Formula; Symmetry; System; lab value; Method; Remark; Result
free-standing single layer of 1T-ZrS2 with one adsorbed oxygen atom; -; -; -; HSE06; "the defect holds the carrier little better than the perfect sheet does; the same atoms are lower as another defect; an unsure charge correction; a charge is only barely stable; such values missed their lab check"; "(+/2+) CTL above the VBM 0.10 eV; (+/2+) CTL below the CBM 1.95 eV; (+2/+1) transition level referenced to vacuum -7.01 eV"
monoclinic HfO2; P21/c; interstitial As; -; G0W0 from r2SCAN + r2SCAN relaxation energies; "a lower state may be missing; an unsure finite-size correction; the host's gap may be too narrow; not converged with the cell's size; not checked against measurements"; (3+/5+) CTL above the VBM 0.98 eV
substitutional N at the O site in a-InGaZnO with In:Ga:Zn = 5:1:6; -; O site with Ga–O = 1.83 Å, Zn–O = 1.90 Å and In–O = 2.20 Å before defect formation; -; HSE06; "a learned potential made the glass; not checked against measurements, and a related check on crystals missed; one site in one model"; (−/+) CTL above the VBM 2.03 eV
GeSi3; P-4m2, No. 115; B_Ge, chemically ordered alloy; -; r2SCAN with HSE06 band edges + a hydrogenic model with r2SCAN's band mass; this method missed its lab check; "(−/0) CTL above the VBM 0.03 eV; (−/0) CTL below the CBM 0.90 eV"
wurtzite GaN; P63mc; Pd on Ga's site, net spin 2 μB at charge +1 and 3 μB at charge 0; -; DD-r2SCAN; -; "(0/+) CTL above the VBM 0.69 eV; (0/+) CTL below the CBM 3.01 eV"
indium gallium zinc oxide (InGaZnO4); P2/m, No. 10; V_In, cation-ordered cell, minimum-energy defect configuration for every charge state; -; HSE06; not checked against measurements; (3−/2−) CTL above the VBM 1.50 eV
selenium adatom on a single layer of InSe in vacuum, with no substrate; -; -; -; r2SCAN+rVV10; "the same atoms are lower as another defect; such values missed their lab check"; "(+/2+) CTL above the VBM -0.81 eV; (+/2+) CTL below the CBM 2.88 eV; (+2/+1) transition level referenced to vacuum -7.08 eV; (0/+) CTL above the VBM 0.00 eV; (0/+) CTL below the CBM 2.08 eV; (+1/0) transition level referenced to vacuum -6.27 eV"
α-quartz silicon(IV) oxide; P3_221, No. 154; Cd_Si, spin state with total moment 4 μB for defect charge +2 and 3 μB for defect charge +1, metastable form of the defect at charge +1; -; HSE06; "the same atoms are lower as another defect; the spin is unsure"; "(+/2+) CTL above the VBM 0.14 eV; (+/2+) CTL below the CBM 7.68 eV"
diamond cubic Si; Fd-3m; interstitial W, net spin 1 μB at charge +1 and 0 μB at charge 0; Si (Fd-3m): defect level above the valence band 0.4 eV (for W, donor, probably interstitial); HISS; this method missed its lab check; "(0/+) CTL above the VBM 0.58 eV; (0/+) CTL below the CBM 0.84 eV"
Al7BN8; Cm; Zn on B's site, an ordered alloy; -; DD-RSH-CAM; "a charge may not be stable; a lower state may be missing; the carriers may be the host's own; this method missed its lab check"; "(3−/−) CTL above the VBM 5.66 eV; (3−/−) CTL below the CBM 0.26 eV"
polar orthorhombic zirconium(IV) oxide; -; As_O, Wyckoff 4a site, coordinated by 3 Zr and 1 O, mean neighbour distance 2.23 Å; -; r2SCAN with HSE06 band edges; "an unsure finite-size correction; the host's gap may be too narrow; this method missed its lab check"; "(3+/5+) CTL above the VBM 2.24 eV; (3+/5+) CTL below the CBM 3.26 eV"
monolayer penta-PdSe2 (free-standing) containing H_Se; -; -; -; HSE06; such values missed their lab check; "(0/+) CTL above the VBM 0.81 eV; (0/+) CTL below the CBM 1.41 eV; (+1/0) transition level referenced to vacuum -5.17 eV; (−/0) CTL above the VBM 1.31 eV; (−/0) CTL below the CBM 0.90 eV; (0/-1) transition level referenced to vacuum -4.67 eV"